{"compound": "wz-AlN:Be,Ge with 8.33% Be and 8.33% Ge as percentages of all cation sites", "system": "stress-free, one quasi-random Al40Be4Ge4N48 cell, lowest unconstrained path found for polarization reversal in 48 formula units", "method": "HSE06 on r2SCAN+rVV10 geometries", "calculated energy band gap (at the transition state) [eV]": 4.31}
{"compound": "Sr/Ge co-doped zinc-blende AlN (12.5% Sr and 12.5% Ge, as fractions of cation sites)", "system": "stress-free, one quasi-random Al36Sr6Ge6N48 cell", "method": "DFT-PBEsol", "remark": "the same calculation in HSE06 missed its lab check", "calculated energy band gap (counting any defect levels) [eV]": 1.61}
{"compound": "rutile TiO2 with 1 Ti replaced by Gd and 1 interstitial hydrogen in a supercell of 16 formula units", "system": "lowest arrangement found, stress-free, space group P1", "method": "DD-PBE0 on r2SCAN+rVV10 geometries", "remark": "not checked against measurements; the rutile cell can't hold a distortion that may lower it; 4f levels left out", "calculated energy band gap [eV]": 3.20}
{"compound": "nonstoichiometric perovskite SrZrO3 missing 1 Zr and 2 O per 8-formula-unit supercell", "system": "lowest arrangement found, stress-free, space group P1", "method": "DD-PBE0 on r2SCAN+rVV10 geometries", "remark": "not checked against measurements; the perovskite cell is partly reconstructed", "calculated energy band gap [eV]": 5.39}
{"compound": "rs-ZnO with 16.7 cation% Li and 16.7 cation% Al", "system": "stress-free, one quasi-random Zn32Li8Al8O48 cell", "method": "HSE06 on r2SCAN+rVV10 geometries", "remark": "this method missed its lab check", "calculated energy band gap (counting any defect levels) [eV]": 3.50}
{"compound": "wz-AlN:Ca,Ti with 16.7% Ca and 16.7% Ti as percentages of all cation sites", "system": "(0001) film at -2% biaxial strain, one quasi-random Al32Ca8Ti8N48 cell, uniform polarization reversal through the layered hexagonal structure", "method": "HSE06 on r2SCAN+rVV10 geometries", "calculated energy band gap (at the transition state) [eV]": 1.71}
{"compound": "wz-GaN:Li,Ti with 4.17% Li and 8.33% Ti as percentages of all cation sites", "system": "stress-free, one quasi-random Ga42Ti4Li2N48 cell", "method": "HSE06 on r2SCAN+rVV10 geometries", "remark": "this method missed its lab check", "calculated energy band gap (counting any defect levels) [eV]": 2.96}
{"compound": "polar orthorhombic ZrO2 (space group 29) with cation-site Ga at 6.25% and compensating O vacancies on 1.56% of the O sublattice", "system": "clamped to the polar phase's (001) plane at -2% biaxial strain, in its own lowest orientation, one quasi-random Zr30Ga2O63 cell", "method": "DFT (LDA)", "remark": "not checked against measurements", "calculated energy band gap (counting any defect levels) [eV]": 3.58}
{"compound": "AbC AcB-stacked antiparallel bilayer CdCl2", "system": "sites lettered from the bottom, anions in capitals", "method": "DFT (LDA)", "remark": "not checked against measurements", "calculated energy band gap [eV]": 3.70}
{"compound": "polar orthorhombic (Pca21) HfO2 with Sr on 3.12% of the cation sites and Mo on 3.12% of the cation sites", "system": "stress-free, one quasi-random Hf30SrMoO64 cell, uniform polarization reversal through the tetragonal structure", "method": "HSE06 on r2SCAN+rVV10 geometries", "calculated energy band gap (at the transition state) [eV]": 3.47}
{"compound": "Ti-doped wurtzite Zn0.67Mg0.33O with Ti on 4.17% of cation sites and charge-compensating vacancies on 4.17% of cation sites", "system": "stress-free, one quasi-random Zn28Mg16Ti2O48 cell, lowest unconstrained path found for polarization reversal in 48 formula units", "method": "HSE06 on r2SCAN+rVV10 geometries", "calculated energy band gap (at the transition state) [eV]": 3.58}
{"compound": "stack of 6 WSe2 monolayers in AbA CaC AbA BcB CaC AbA order", "system": "sites lettered from the bottom, anions in capitals", "method": "HSE06 on r2SCAN+rVV10 geometries", "remark": "not checked against measurements", "calculated energy band gap [eV]": 1.58}